Crystal	Symmetry	Case	Theory	Remark	Activation energy for Ru-vacancy-mediated diffusion at equilibrium under Ru-rich conditions, referenced to the most stable site [eV]	Equilibrium activation energy Q for diffusion via Al vacancies in the Ru-rich limit, measured from its lowest-energy site [eV]	Equilibrium activation energy Q for diffusion via Ru vacancies in the Al-rich limit, measured from its lowest-energy site [eV]	Activation energy for Al-vacancy-mediated diffusion at equilibrium under Al-rich conditions, referenced to the most stable site [eV]
Ru2Al3	I4/mmm	Hf in solid solution, element-rich limits at μ_i = μ_i(pure element) or where a vacancy formation energy reaches zero, other compounds neglected	DFT (r2SCAN)	this method missed its lab check; this route is in doubt	8.64	3.50	3.60	4.84